First-principles data

## orthorhombic InGaSeS$_2$ [Cmc2$_1$, orthorhombic]
HSE06 results
volume: 25.6 Å³/atom

## Li3LuO3 [R-3]
HSE06 results
calculated least direct gap: 6.29 eV
calculated band gap with spin-orbit coupling: 6.26 eV
density: 5.51 g/cm³
energy above competing phases: 39 meV/atom

## tetragonal Mg$_2$Rh$_5$SiB$_2$ [P4/mbm, tetragonal]
r2SCAN results
calculated band gap: 0.00 eV

## MnFeCo6 [Amm2]
r2SCAN results
formation energy: -0.11 eV/atom

## rhombohedral LaTi$_4$Se$_8$ [R-3m, rhombohedral]
r2SCAN, at 300 K with vibrations results
volume at 300 K with vibrations by r2SCAN: 25.49 Å³ per atom

## monoclinic KGdCuO$_3$ [C2/m, monoclinic]
r2SCAN+U results
free path beyond which half of the heat is carried at 300 K by the Boltzmann equation in r2SCAN+U: 34.6 nm
share of the heat-carrying phonons' scattering that is by four-phonon collisions at 300 K by the Boltzmann equation in r2SCAN+U: 5.4 %

## triclinic CuRu$_2$V$_3$O$_{12}$ [P-1, triclinic]
r2SCAN+U results
formation energy: -1.76 eV/atom

## orthorhombic Hg$_2$CdTe$_2$S [Cmc2$_1$, orthorhombic]
Slack's formula on r2SCAN+rVV10's elastic constants results
lattice thermal conductivity at 300 K by Slack's formula: 0.461 W/(m K)

## cadmium tin phosphide chalcopyrite
strained cells' levels (r2SCAN, without spin-orbit coupling) results
holes' deformation potential: 1.5 eV

## Ti4CuO2 [R-3m], (10-17) surface
r2SCAN results
work function: 3.52 eV

## monticellite (calcium magnesium orthosilicate)
AMSET without the carriers' screening of phonons (r2SCAN's bands fitted to HSE06's, with spin-orbit coupling) results
share of polar phonons in the pure crystal's scattering of electrons at 600 K: 99 %
ratio of the best axis's peak power factor with electrons at 600 K by AMSET to the worst axis's at that doping: 1.1
peak power factor with electrons at 600 K by AMSET along the best axis: 1.5 μW/(cm K²)
conductivity with 10¹⁹ electrons per cm³ at 600 K by AMSET: 16 S/cm
mobility with 10¹⁹ electrons per cm³ at 600 K by AMSET: 10 cm²/(V s)

## rhombohedral La$_5$SbTe$_4$ [R-3m, rhombohedral]
r2SCAN+rVV10 results
formation energy: -1.79 eV/atom